r2SCAN meta-GGA run on polar orthorhombic (Pca2_1) ZrO2, Mo on 12.5% of cation sites, compensating cation vacancies on 6.25% of cation sites, 0 GPa, Zr26Mo4O64 quasirandom supercell, single configuration (remark: not checked against measurements) finished: a = 5.336 Å, lattice parameter b = 5.051 Å, c-axis lattice parameter = 5.106 Å
HSE06 hybrid DFT run on Hf0.5Zr0.5O2:(V,N) in the polar Pca2₁ phase, 6.25% cation-site V and 3.12% anion-site N, 0 GPa, Hf15Zr15V2O62N2 quasirandom supercell, single configuration (remark: not checked against measurements) finished: a = 5.280 Å, lattice parameter b = 5.026 Å, c-axis lattice parameter = 5.066 Å
DFT-LDA run on polar orthorhombic (Pca21) HfO2 with Sr on 3.12% of the cation sites and compensating vacancies on 1.56% of the O sites, (111) film at -3% biaxial strain, one quasi-random Hf31SrO63 cell (remark: not checked against measurements) finished: a = 5.128 Å, lattice parameter b = 4.930 Å, c-axis lattice parameter = 4.969 Å
r2SCAN meta-GGA run on Y-doped polar orthorhombic HfO2 (Pca2₁) with Y on 6.25% of cation sites and charge-compensating vacancies on 1.56% of O sites, (111) epitaxial film, +2% biaxial strain, alloy modeled by one Hf30Y2O63 SQS (remark: not checked against measurements) finished: a = 5.305 Å, lattice parameter b = 5.090 Å, c-axis lattice parameter = 5.121 Å
r2SCAN meta-GGA run on Gd-doped layered hexagonal AlN (41.7% of cation sites, layers held flat), 0 GPa, Al28Gd20N48 quasirandom supercell, single configuration (remark: not checked against measurements) finished: a = 3.609 Å, c-axis lattice parameter = 4.767 Å
DFT-LDA run on wurtzite AlN with Mg on 25% of the cation sites and Zr on 25% of the cation sites, with the dopants filling whole columns along c, stress-free, Al24Mg12Zr12N48 cell (remark: not checked against measurements) finished: a = 3.315 Å, c-axis lattice parameter = 4.911 Å
DFT-LDA run on rutile-type TiO2, (101) film at +1% biaxial strain, space group P21/c, the ideal rutile cell's axes (remark: not checked against measurements) finished: lattice constant a = 4.574 Å, b = 4.597 Å, c-axis lattice constant = 2.912 Å, formula-unit volume = 30.61 Å³, max. cell-angle deviation from 90° = 0.9 deg
DFT-LDA run on anatase TiO2 with 1 Zn for Ti and 2 Ta for Ti in 8 formula units, lowest arrangement found, stress-free, space group Cm, the ideal anatase cell's axes a ≤ b (remark: not checked against measurements) finished: lattice constant a = 3.760 Å, b = 3.774 Å, c-axis lattice constant = 9.784 Å, formula-unit volume = 34.71 Å³, max. cell-angle deviation from 90° = 0.2 deg